First-principles data

1. Si2B7P7 in R3m: DFT (r2SCAN) ε∞ 9.57, min ω_opt(Γ) 187 cm⁻¹, highest Γ-point phonon frequency including LO–TO splitting 798 cm⁻¹, mean polar phonon frequency 379 cm⁻¹
2. Re2Cs4O9 in P4/n: r2SCAN0 ε∞ 2.22, min ω_opt(Γ) -16 cm⁻¹, highest Γ-point phonon frequency including LO–TO splitting 1052 cm⁻¹
3. Zn10Si9P16Te4 in I-4: r2SCANh ε∞ 9.21, min ω_opt(Γ) 71 cm⁻¹, highest Γ-point phonon frequency including LO–TO splitting 505 cm⁻¹
4. Ba5Hf4S13 in I4/mmm: HSEsol ε∞ 6.93, min ω_opt(Γ) 25 cm⁻¹, highest Γ-point phonon frequency including LO–TO splitting 430 cm⁻¹